Computed values

When an orthorhombic Pt$_{3}$Pr$_{2}$(010) slab in #64 is calculated with r2SCAN, the surface energy γ is 1.13 J m-2. We ran r²SCAN+rVV10 on a tetragonal ordered AgIn$_{0.5}$Ga$_{0.5}$Se$_{2}$(102) slab in #82 and found that its surface energy γ is 0.50 J m-2. When a tetragonal Cu$_{3}$SbTe$_{4}$(101) slab in #121 is calculated with r²SCAN+rVV10, the surface energy γ is 0.47 J m-2. We ran r2SCAN on the (100) surface of Na2ZnNb(PO4)3 in Cc and found that its surface energy γ is 0.67 J m-2. When a C36 Ni$_{2}$Mg(10$\bar{1}$0) slab is calculated with r2SCAN, the surface energy γ is 1.83 J m-2. We ran r2SCAN on the (213) surface of LaRuSi3 in I4mm and found that its surface energy γ is 1.50 J m-2. When the (010) surface of Y3CdN in Imma is calculated with r2SCAN, the surface energy γ is 1.22 J m-2. When a tetragonal Al$_{8}$Fe$_{4}$Dy(111) slab in #139 is calculated with r2SCAN, the surface energy γ is 1.80 J m-2. We ran r2SCAN on a cubic Ni$_{2}$TiMg$_{3}$(100) slab in #227 (non-spin-polarized) and found that its surface energy γ is 1.59 J m-2. When an orthorhombic RhDySb(201) slab in #62 is calculated with r2SCAN, the surface energy γ is 1.19 J m-2. We ran r²SCAN+D4 on a trigonal ZrSeS(11$\bar{2}$0) slab in #156 and found that its surface energy γ is 0.87 J m-2. When a hexagonal SnAl$_{4}$C$_{4}$(21$\bar{3}$0) slab in #186 is calculated with r2SCAN, the surface energy γ is 1.80 J m-2. We ran r2SCAN on a cubic CdAg$_{2}$Sc(110) slab in #225 and found that its surface energy γ is 1.13 J m-2. When the (21-30) surface of Ta2Cr3Si in P63/mmc (no spin) is calculated with r²SCAN+rVV10, the surface energy γ is 3.78 J m-2. When the (310) surface of Ta5W in C2/m is calculated with r2SCAN, the surface energy γ is 2.72 J m-2. We ran r2SCAN on a rhombohedral ZrAg$_{2}$TeO$_{6}$(01$\bar{1}$5) slab in #148 (remark: may be polar) and found that its surface energy γ is 1.22 J m-2. When an orthorhombic AlCdCuS$_{3}$(101) slab in #20 is calculated with r2SCAN, the surface energy γ is 0.56 J m-2. When a B20 CoGe(110) slab (non-spin-polarized) is calculated with r2SCAN, the surface energy γ is 1.32 J m-2. We ran r2SCAN on a tetragonal Al$_{11}$Sr$_{8}$TlO$_{24}$Se$_{2}$(110) slab in #81 (remark: may be polar) and found that its surface energy γ is 1.22 J m-2. When a tetragonal ordered Mg$_{0.2}$Zn$_{0.8}$O(100) slab in #119 is calculated with r²SCAN+rVV10, the surface energy γ is 1.41 J m-2. We ran PBEsol on the (0001) surface of Ti2InN in P63/mmc and found that its surface energy γ is 1.96 J m-2. When the (201) surface of ScZr9Al2 in P4/mmm is calculated with r2SCAN, the surface energy γ is 1.73 J m-2. We ran r2SCAN on an orthorhombic Sc$_{5}$As$_{4}$Te(001) slab in #71 and found that its surface energy γ is 0.73 J m-2. We ran r2SCAN on a tetragonal Ga$_{2}$NiCo(103) slab in #123 and found that its surface energy γ is 1.63 J m-2.